[r2SCAN+D3(BJ)] Ga₃TeSeS in Cm, nanosheet, 2 layers (remark: doubtful): E_vac − E_VBM = 5.15 eV
[MS1] (110) La₂AuP₂O surface in C2/m, 11.9 Å film: E_vac − E_VBM = 2.82 eV
[r2SCAN] (100) Ba₂HgSb₂ surface in Cmc2₁, 9.7 Å film: E_vac − E_VBM = 3.79 eV
[PBEsol] (010) Ba₃SiI₂ surface in Fddd, 10.4 Å film: E_vac − E_VBM = 2.63 eV